Crystal & Space group & System & Theory & Remark & Surface energy γ [J m-2] & experiment \\
\hline
β-Ag2Te & P21/c & (001) surface, 11.6 Å film & PBE & - & 0.31 & - \\
stishovite (silicon(IV) oxide) & P4_2/mnm & (110) facet, 12.0 Å film & MACE-MPA-0 (machine-learned potential) & - & 0.96 & SiO2 (amorphous): mean surface energy 0.27 J/m² (surface enthalpy) \\
Sr2PbO4-type dicadmium stannate & - & (010) facet, 5.0 Å film & LDA & doubtful: it includes the strain energy of another functional's geometry & 1.28 & - \\
trigonal Zr2HfN3 & P-3m1 & (10-10) facet, 5.5 Å film & PBEsol & - & 2.90 & - \\
CuPt-ordered GaAlAs2 & R3m & (11-20) facet, 8.0 Å film & PET-OMAD-S (machine-learned potential) & - & 0.70 & - \\
rhombohedral In5PAs4 & R3m & (11-20) facet, 4.3 Å film & PET-OMat-S (machine-learned potential) & - & 0.38 & - \\
elemental gallium-I & - & (010) facet, 11.6 Å film & r²SCAN+D3(BJ) & doubtful: it includes the strain energy of another functional's geometry & 1.26 & Ga (Cmce): mean surface energy 0.77 J/m² (293 K) \\
rhombohedral Ta2CAl & R-3m & (11-20) facet, 7.7 Å film & MS2 & doubtful: it includes the strain energy of another functional's geometry & 2.79 & - \\
hexagonal SmTe (samarium(II) telluride) & P6_3/mmc & (10-10) facet, 7.6 Å film & LDA & - & 0.68 & - \\
rhombohedral Ta2CS & R-3m & (11-20) facet, 4.9 Å film & PBE & doubtful: it includes the strain energy of another functional's geometry & 1.90 & - \\
B1 zinc monoxide & - & (110) facet, 10.7 Å film & BLYP+D3 & - & 2.07 & - \\
monoclinic Ag2Pt3 & C2/m & (001) facet, 9.0 Å film & PET-MAD-S 1.6 (machine-learned potential) & - & 1.34 & - \\
wurtzite cadmium(II) selenide & - & (10-10) facet, 14.9 Å film & PBEsol+D3(BJ) & doubtful: it includes the strain energy of another functional's geometry & 0.51 & - \\
tetragonal germanium(IV) oxide & - & (110) facet, 15.9 Å film & LDA & doubtful: it includes the strain energy of another functional's geometry & 1.30 & - \\
monoclinic SnMg2Li & Cm & (010) facet, 9.7 Å film & PET-OMat-S (machine-learned potential) & - & 0.48 & - \\
D024 Pd3Ti & - & (0001) facet, 11.3 Å film & PET-OMat-S (machine-learned potential) & - & 1.46 & - \\